Simulation summary

compound & symmetry & functional & cell parameter a [Å] & length of lattice vector c [Å] & D$_{calc}$ [g/cc] & ⟨d$_{NN}$⟩ [Å] \\
\hline
ScGe$_2$SbTe$_5$ & P3m1 & rev-vdW-DF2 & 4.214 & 17.04 & 6.019 & 2.929 \\